Computed values

V8Ni3Pd [C2/m]
functional: SG4
density of electronic states g(E) within roughly 0.4 eV on either side of the Fermi level: 1.057 states/eV per atom
mixing enthalpy with respect to Fmmm V<sub>2</sub>Pd and Fmmm V<sub>2</sub>Ni: 6.134 meV/atom